{"compound": "Zn4SeS3", "space_group": "P-43m, no. 215", "system": "S-site As (As_{S}), ordered alloy", "method": "r²SCAN", "d_min(As–Zn), q = 0 [Å]": 2.37, "arsenic displacement from the lattice site in the 0 charge state [Å]": 0.06}